First-principles data

| Formula | Theory | Remark | Result |
|---|---|---|---|
| SiC(110) [F-43m] covered by Al(100) | r2SCAN+rVV10 | this method failed a lab check: work of separation | work of separation 2.52 J/m² |
| ZrN(100) covered by NiS(11-20) | r2SCAN+rVV10 | - | work of separation 2.21 J/m²; shortest distance across 1.96 Å; contact potential 3.61 eV |
| InSe(0001) [P-6m2] covered by tetragonal MoO2(001) | r2SCAN+rVV10 | this method failed a lab check: work of separation | work of separation 0.683 J/m² |
| P63/mmc Nd(0001) on Fddd RuGa2(010) | r2SCAN+rVV10 | this method failed a lab check: work of separation | work of separation 2.98 J/m² |
| P213 RhSi(100) on C2/c Bi2Se3O10(110) | r2SCAN+rVV10 | this method failed a lab check: work of separation | work of separation 0.591 J/m² |
| HgCdTe2(001) [zincblende (100)] covered by ZrAl3(001) | r2SCAN+rVV10 | this method failed a lab check: work of separation | work of separation 1.14 J/m² |
| YGe(001) covered by BaAg5(11-21) | r2SCAN+rVV10 | - | work of separation 1.47 J/m²; shortest distance across 2.64 Å; contact potential 0.0718 eV |
| HfSe2(0001) covered by Ag2SO4(001) | r2SCAN+rVV10 | - | work of separation 0.349 J/m²; interface dipole 0.595 eV |